Computed values

crystal, space group, case, method, remark, result
short-circuited TaC(111)/GaN(0001)/TaC(111) capacitor with a wurtzite film and C-terminated electrodes, -, "slab spanning 8 cation planes, NaCl-structure TaC constrained to the film's in-plane lattice, one domain", LDA on r2SCAN+rVV10 geometries, not checked against measurements; an interface reacted, out-of-plane electric field in the film (negative if it opposes the polarization) 4.2 MV/cm
β-Si3N4(0001) with NH2 and NH coverages of 6.0 and 6.0 nm⁻², -, "band of the Si-N stretch of NH bonded to Hf and Si (2 modes per cell) at the reacting site after the step N-H* + Hf(NEtMe)4 → N-Hf(NEtMe)3* + HNEtMe, A_cell = 1.5 nm²", r2SCAN+rVV10, not checked against measurements; the product may have lower forms, "infrared intensity (per cell, field normal to the surface) 100 km/mol"
CoSi2, Fm-3m, interstitial Au, optB86b-vdW on r2SCAN geometries, "not checked against measurements; a lower, disordered structure isn't counted; it pushes an atom of Co off its site", solution energy (against bulk Au) 1.54 eV
"Co (0001), bare", -, "HfCl4 adsorbed on a full inhibitor layer of acetylacetone (enol) (bound by Hacac → C5H7O2* + ½ H2; 2.7 per nm²), less one molecule per cell,, slab cell with a surface area of 1.47 nm²", optB88-vdW//r2SCAN+rVV10, not checked against measurements, molecular adsorption energy (negative if bound) -2.03 eV
Ar + Hg system (two neutral atoms in free space), -, "lowest state found, head-on (180° c.m. scattering), c.m. energies", scalar-relativistic r2SCAN, not checked against measurements, distance of closest approach (at 1000 eV) 0.625 Å; distance of closest approach (at 3000 eV) 0.438 Å
"hydroxylated α-cristobalite SiO2(101) (single silanols, 4.9 OH/nm²)", -, "C atom (bonded to H, O and 2 C) of intact adsorbed AlMe2(OiPr), adsorbate coverage of 0.61 per nm²", r2SCAN on r2SCAN+rVV10 geometries, -, "Bader charge of C (ground state) 0.52 e; Bader charge of C (with the core hole, counting its charge) -0.58 e; adsorbate's gain of Bader electrons with the core hole (which overstates the charge transfer) 0.07"
Fe + Tc system (two neutral atoms in free space), -, "lowest electronic state found, relative to the separated-atom limit", scalar-relativistic ωB97M-V, not checked against measurements, interaction energy (2 Å apart) -0.279 eV
Si(110)/SiO2/HfO2 stack, -, Hf atom (bonded to 7 O at 2.03 to 2.51 Å; 4.1 Å into the amorphous HfO2 from the SiO2/HfO2 interface nearest the channel's upper face) in a stack, HSE06 ΔSCF, atoms' shifts narrowly missed their lab check; one small model of the interface; a final state kept from drawing electrons into an empty level; the frozen core made Hf's shifts 21% too large in test molecules, core-level Hf 4f binding-energy shift (relative to the mean line inside the amorphous HfO2) 0.01 eV
diamond cubic Si, Fd-3m, "interstitial Nb, charge +1, spin 1, about C3v symmetry, nucleus: Nb with 10 Si at 2.44 to 2.81 Å, part of the defect and with the most spin", HSE06, sensitive to the k-mesh, net spin on the atom (in its Voronoi cell) 0.864 electrons; net s spin on the atom (in its PAW sphere) 0.007 electrons; net p spin on the atom (in its PAW sphere) 0.007 electrons; net d spin on the atom (in its PAW sphere) 0.729 electrons
Y2RhSi3, P63/mmc, r2SCAN structure, r2SCAN+SOC + Boltzmann transport with a constant relaxation time, the same calculation in r2SCAN missed its lab check on Hall coefficients for a constant mean free path, ordinary weak-field Hall coefficient at 295 K (negative if electron-like) (field along a) 3.11 ×10⁻¹⁰ m³/C; ordinary weak-field Hall coefficient at 295 K (negative if electron-like) (field along c) 29.9 ×10⁻¹⁰ m³/C; ordinary weak-field Hall coefficient at 295 K (negative if electron-like) (averaged over directions) 12.0 ×10⁻¹⁰ m³/C
"Zn0.67Mg0.33O (wurtzite), Sr content 8.33% of cation sites", -, "zero external stress, single Zn28Mg16Sr4O48 SQS cell, lowest-lying free (unconstrained) switching path found, 48-f.u. cell", r2SCAN+rVV10, -, volume per cation site (at the transition state) 25.03 Å³; c/a ratio (at the transition state) 1.577; calculated band gap (at the transition state) 2.10 eV
"Ru (0001), bare", -, "tetrakis(ethylmethylamido)hafnium adsorbed on a full inhibitor layer of butanal (bound by butanal → C4H7O* + ½ H2; 3.8 per nm²), less one molecule per cell,, slab cell with a surface area of 1.57 nm²", optB88-vdW//r2SCAN+rVV10, not checked against measurements, molecular adsorption energy (negative if bound) -1.36 eV